Calculated properties

| compound | space group | system | method | remark | result |
|---|---|---|---|---|---|
| bond cleavage in CH2C(CH2)NH2* yielding CH2C(CH)NH2* and H* on the Mo/N-terminated (001) facet of β-phase Mo2N | - | - | rev-vdW-DF2 | not checked against measurements; the program warned about an electronic state | Δ_rE for separately adsorbed species -0.22 eV |
| Ru(acac)2 adsorbed on Ru/Si-terminated CsCl-type RuSi(110) | - | acac: acetylacetonate | rev-vdW-DF2 | - | total net Bader charge summed over the adsorbate atoms -0.38 e; ΔΦ (after minus before adsorption) at one adsorbate per 1.7 nm² -1.19 eV; highest harmonic wavenumber of the adsorbate 3061 1/cm |
| cubic copper | #225 | unsupported (111) film with a thickness of 0.83 nm, made, 4 monolayers | r²SCAN | not checked against measurements | per-atom excess energy E_exc vs. bulk (0 K) 0.266 eV atom⁻¹; (E − E_bulk)/A at 0 K (A the nominal surface area) 1.54 J m⁻² |
| RhCl(CO)(ads) → RhCl(ads) + CO(ads) on mixed-terminated (Al/Rh) RhAl(110) | - | - | harmonic transition-state theory on rev-vdW-DF2 | this method missed its lab check on barriers | log10 k_fwd (s⁻¹) at 200 °C 3.8; log10 k_fwd (s⁻¹) at 300 °C 5.4; log10 k_fwd (s⁻¹) at 400 °C 6.5; log10 of the reverse rate constant in s⁻¹ at 300 °C, per site at unit coverages 9.9 |
| clean (110) surface of NiAl | - | Cl atom (in CH3Cl2Si; bonded to Si; one of 2 alike) of reacted SiMeCl3 (split into CH3Cl2Si (on Ni) and Cl (on Al and Ni)), areal coverage of 1.08 per square nanometer | r²SCAN on r²SCAN+rVV10 geometries | other products may be lower | ground-state QTAIM charge of Cl -0.79 e; q_Bader(Cl) with the core hole (hole charge included) -0.09 e; number of electrons gained by the adsorbate on core-hole formation from Bader analysis, which overestimates the charge transfer 0.61; peak-to-peak variation of the initial-state chlorine 2p3/2 shift among like atoms 0.14 eV |
| third intermediate in the aqueous cleavage of the Si-N bond of Si(NH2)2(OH)-NHSiH3 (a cluster model of silicon nitride) by HF2⁻ with NH4⁺ | - | 3 further explicit waters, etchant at 1 mol/L, its parts already together, associative path; at this point: adduct | B3LYP-D4/C-PCM | - | Si–N distance to the leaving group 1.818 Å |
| gaseous SiF(NH2)2 | - | name: diamidofluorosilicon | ωB97X-D3(BJ) | - | energy of zero-point vibrations 1.505 eV; ω_min (harmonic) 222 1/cm; highest harmonic vibrational frequency 3713 1/cm |
| diamond cubic Si | Fd-3m | C on Si's site next to N on Si's site, charge -1, C3v symmetry, local vibrational mode: the 2nd highest of 2, 2-fold degenerate | r²SCAN | - | harmonic wavenumber shift Δν for ¹⁵N-for-¹⁴N substitution at the defect's nitrogen atom -18.0 1/cm |